| Crystal | Symmetry | Functional | Theoretical Eg [eV] |
|---|---|---|---|
| Li4K2PSb | Pmm2, #25 | GW (G0W0@r²SCAN) | 1.85 |